Simulation summary

Crystal  Space group  System  Method  Result
NbCr₄Ga  F4̄3m  tin atom occupying a gallium lattice site, 1 in 4  GGA-PBEsol  D(E) averaged from about 0.4 eV below to about 0.4 eV above E_F 0.638 states/eV per atom
MoMnFeAl  P4mm  titanium atom occupying a manganese lattice site, 1 in 8  GGA-PBEsol  substitution energy E_sub 0.94 eV